Crystal	Theory	Remark	Valence offset (film less substrate) [eV]	Conduction offset (film less substrate) [eV]
P-3m1 Pr2O3(0001) on P4mm BaTiO3(110), fit 3	r2SCAN+rVV10 with HSE06 band edges	4f levels left out	-0.576	1.33
CaP(101̄0)/Sr₃V₂O₈(011̄2) heterojunction	r2SCAN+rVV10 with HSE06 band edges	-	4.71	0.504
CsN₃(112)/SnS₂(0001) heterojunction	r2SCAN+rVV10 with HSE06 band edges	-	1.31	4.43
cubic C(110)/rhombohedral GeTe(112̄0) heterojunction	r2SCAN+rVV10 with HSE06 band edges	-	-1.33	3.27
Lu₂Sn₂O₇(110)/Ge(110) heterojunction	r2SCAN+rVV10 with HSE06 band edges	-	-3.44	0.337
Bi₂Te₃(0001)/hexagonal Si₃N₄(0001) heterojunction	r2SCAN+rVV10 with HSE06 band edges	-	-0.230	-5.76
Pnma Ca2SiO4(100) on F-43m CdSe(110)	r2SCAN+rVV10 with HSE06 band edges	-	-2.06	2.48
BiI₃(011̄2)/SiO₂(101) [P4₁2₁2] heterojunction	r2SCAN+rVV10 with HSE06 band edges	-	2.36	-3.19
ZnAl₂O₄(100)/Ge(100) heterojunction, coincidence cell 2	r2SCAN+rVV10 with HSE06 band edges	-	-3.43	1.94
AgLaOS(001)/BaSnO₃(100) heterojunction	r2SCAN+rVV10 with HSE06 band edges	-	0.855	0.664
orthorhombic SrZrO₃(001)/ZnRh₂O₄(110) heterojunction, coincidence cell 2	r2SCAN+rVV10 with HSE06 band edges	-	-1.57	0.795
GeSe(100)/B(101̄1) heterojunction	r2SCAN+rVV10 with HSE06 band edges	-	-0.829	-1.55